Simulation summary

compound, symmetry, theory, remark, energy of formation [eV/atom]
HfVCS, P-6m2, PET-MAD-S 1.6 (machine-learned potential), -, -1.2
CuBTeSe, Cc, GGA-PBEsol, -, 0.0
CsNbS2, P-6m2, r²SCAN, -, -1.3
Cd6SeS5, P-62m, LDA, -, -0.7
CsRbAu2H6, I-4m2, optPBE-vdW, -, -0.2
Sc2NiZn, Fm-3m, PET-OMat-S (machine-learned potential), -, -0.4
Zr3Zn, Pm-3n, r²SCAN, -, -0.1
Sr3InO, Pm-3m, r²SCAN, -, -1.5
MoTi3N4, Pmmm, r²SCAN, -, -1.5
CaPbC4N4S4, C2, HSE, -, -0.2
Cs3ZnF6, P-1, GGA-PBEsol, -, -2.4
In4GaP2Sb3, R3m, LDA, doubtful: it includes the strain energy of another functional's geometry, -0.1
ZrPt2Ga, P63/mmc, optB88-vdW, -, -1.0
PdPt2Te3Se3, R3, HSE, doubtful: it includes the strain energy of another functional's geometry, -0.4
Ge3Sn, R3m, GGA-PBEsol, -, 0.0
GaSi2HS, P3m1, LDA, -, -0.3
La2IrTe, R-3m, optB88-vdW, -, -1.2
CaLuSeS, R3m, GGA-PBEsol, -, -2.0
Cu3BiS2Te2, Cmm2, PET-OMat-S (machine-learned potential), -, 0.0
La4Au3Li, P4/mmm, GGA-PBEsol, -, -0.5
W3Mo6Mn2Cr, Imm2, GGA-PBEsol, -, 0.1
LaSc2In2N5, Imm2, mBEEF, doubtful: it includes the strain energy of another functional's geometry, -1.0
Li2V2SeS5, P1, MACE-MPA-0 (machine-learned potential), -, -0.8
BaHfP2, R-3m, LDA, -, -1.2